With r²SCAN, we obtain for the neutral v$_{O}$ defect in Mg$_3$Ni$_4$ScTi$_8$O$_{24}$ (#148) a total magnetic moment change ΔM upon vacancy formation of -2 μ_B. Calculations on Ti$_{18}$O$_{17}$N$_{13}$ (001) (#38) with r²SCAN yield a surface energy γ of 1.01 J/m^2. With r2SCANh, we obtain for PbMg$_8$Cd$_{15}$Zn$_8$O$_{32}$ (#12) a calculated band-gap energy of 1.54 eV. With r2SCAN+rVV10, we obtain for KYMgGe$_2$Se$_6$ (#149) a heat of formation of -1.13 eV atom⁻¹. Calculations on Sr$_3$(BO$_3$)P (#194) with r2SCAN+rVV10 yield a bulk elastic modulus of 63 GPa. Calculations on Mo$_2$MnSi$_2$ (211) (#127) (slab: large) with r²SCAN yield an adsorption energy E$_{ads}$ of C at the r2SCAN level of 1.79 eV, an adsorption energy E$_{ads}$ of O at the r2SCAN level of -1.15 eV and an E$_{ads}$(C) − E$_{ads}$(O) (r2SCAN) of 2.94 eV. With r²SCAN, we obtain for ZnGeO$_3$ (#151) a magnetic moment of 0.00 μB/atom. Calculations on Pr$_3$CBr$_5$ (#12) with HSE (remark: 4f levels left out) yield a calculated band-gap energy of 2.80 eV. With r²SCAN, we obtain for Hf (#44) a heat of formation of 0.12 eV atom⁻¹. With r2SCAN+rVV10, we obtain for GdAgHg$_7$Cd$_3$Te$_4$Se$_8$ (310) (#1) a surface energy γ of 0.30 J/m^2. Experimentally, MnO2 (β, P42/mnm) has an electron affinity of 5.29 eV (pyrolytic, high vacuum after heat treatment). Calculations on R-MnO$_2$ (001) with r2SCAN+rVV10 yield a semi-local DFT electron affinity (EA) of 6.31 eV and an ionisation energy I at the semilocal level of 7.73 eV. With r2SCAN+U+rVV10, we obtain for Ag$_2$CuO$_4$ (#88) a V/N of 11.4 Å^3/atom. Calculations on Rb2BiNbO6 (Amm2) with r²SCAN yield a V/N of 14.5 Å^3/atom. With HSE, we obtain for Gd$_7$HfV$_7$SiO$_{32}$ (#42) a calculated band-gap energy of 3.08 eV. With r²SCAN, we obtain for Y27Ge53 (C2) a calculated band-gap energy of 0.00 eV. Calculations on Mg$_2$IrCu$_3$ (#166) with r²SCAN yield a bulk elastic modulus of 131 GPa. Calculations on Ca$_{15}$Mg$_6$Sb$_4$As$_2$S$_{12}$ (#12) with r2SCAN+rVV10 yield a signed distance to the hull of all other phases (positive above) of 77 meV/atom. Calculations on RbTa$_3$Mo$_6$Si$_{18}$N$_{36}$ (#174) with r²SCAN yield a heat of formation of -1.15 eV atom⁻¹. Calculations on Ca$_4$IrIn (#216) with r²SCAN yield a magnetic moment of 0.00 μB/atom. With r²SCAN, we obtain for Ta$_4$MoFe (#123) a calculated band-gap energy of 0.00 eV. Calculations on Cs$_2$SnO$_3$ (#63) with r²SCAN yield a density of 5.60 g/cc, a signed distance to the hull of all other phases (positive above) of -51 meV/atom and a cohesion energy of 3.94 eV atom⁻¹. Calculations on MnFe$_4$NSe$_4$ (#13) with r²SCAN yield a V/N of 22.1 Å^3/atom. With r²SCAN, we obtain for Cu3TmI3Cl3 (P31m, trigonal) a V/N of 29.6 Å^3/atom. With r²SCAN, we obtain for the He$_{i}$ defect in Ba$_4$Sc$_2$Hf$_2$O$_{11}$ (#46) a He binding energy (one added atom) of -0.30 eV, a volume occupied by a single inserted He atom of 1.2 Å³ and a change in total magnetic moment of the cell on adding one He atom of 0.00 μ_B. Calculations on Li$_3$Ag$_2$AuSc$_2$Ga$_4$O$_{12}$ (#12) with r²SCAN yield a heat of formation of -2.11 eV atom⁻¹. Calculations on Cu6Zn7Al4Se8S8 (P1) with HSE yield a calculated lowest direct bandgap of 2.02 eV. Calculations on Mn$_2$Ru$_3$Si (#71) with r²SCAN yield a V/N of 12.9 Å^3/atom. With r²SCAN, we obtain for Ti$_5$Ag$_4$ (#139) a calculated band-gap energy of 0.00 eV. Calculations on LuSc$_{22}$MoSe$_{24}$S$_{24}$ (010) (#1) with r²SCAN yield a surface energy γ of 0.31 J/m^2. Calculations on Al$_3$TiN$_4$ (#31) with HSE yield a calculated lowest direct bandgap of 1.91 eV. With r2SCAN+rVV10, we obtain for MgSc2Te4 (R-3m) a density of 5.12 g/cc and a cohesion energy of 4.16 eV atom⁻¹. With r2SCAN+U, we obtain for SrV$_{11}$As$_8$O$_{35}$ (#75) a density of 3.92 g/cc and a signed distance to the hull of all other phases (positive above) of 43 meV/atom.